Calculated properties

Cr3Ta4 in #191; DFT-r2SCAN; a: 4.865 Å; c lattice constant: 5.237 Å; ρ_calc: 13.61 g/cm³; average nearest-neighbour interatomic distance: 2.587 Å; minimum first-shell distance around Cr: 2.433 Å; largest Cr–ligand distance in the first coordination shell: 2.433 Å
In2ScLaO6 in #148, -1.6% uniaxial strain along [11-20]; DFT-r2SCAN; a: 5.532 Å; c lattice constant: 17.23 Å; ρ_calc: 5.622 g/cm³; average nearest-neighbour interatomic distance: 2.143 Å; minimum first-shell distance around In: 2.102 Å; largest In–ligand distance in the first coordination shell: 2.307 Å
PtK2Se2 in #71; DFT-r2SCAN; a: 3.764 Å; cell parameter along the b axis: 7.405 Å; c lattice constant: 9.713 Å; ρ_calc: 5.291 g/cm³; average nearest-neighbour interatomic distance: 2.833 Å; average nearest-neighbor distance around Se (CN = 2): 2.492 Å
ZnHg2MgS4 in #156; DFT-r2SCAN; a: 4.041 Å; c lattice constant: 13.30 Å; ρ_calc: 5.465 g/cm³; average nearest-neighbour interatomic distance: 2.452 Å